RPBE at r²SCAN's lattice predicts that F on C's site next to P on C's site in 4H-SiC [P63mc] (4H polytype, charge 0, C1 symmetry) (remark: the structure may be metastable in r2SCAN) has a bond length r(F–Si) in the defect centre of 1.628 angstrom.
HSE06 at r²SCAN's lattice gives an interstitial C atom adjacent to an interstitial F atom in diamond cubic Si (q = 0, point group Cs) a F–Si bond length at the defect (64-site supercell, single k-point) of 1.651 angstrom and an average C–Si bond length (2 bonds of the defect C, 64-site supercell, single k-point) of 1.814 angstrom.
RPBE at r²SCAN's lattice predicts that substitutional F on the O site adjacent to a Si-site vacancy in sinoite (Si2N2O) (C1-symmetric defect with net charge -3) has a bond length r(F–Si) in the defect centre of 1.595 angstrom.
HSE06 at r²SCAN's lattice predicts that As on Si's site next to F on O's site in alpha-quartz SiO2 [P3221] (charge 0, C1 symmetry) has a bond length r(F–Si) in the defect centre of 1.569 angstrom.